Compound & Space group & Method & Volume [Å3/atom] \\
\hline
LaY5Ni4Au4 & P1 & MACE-MPA-0 (machine-learned potential) & 22.0 \\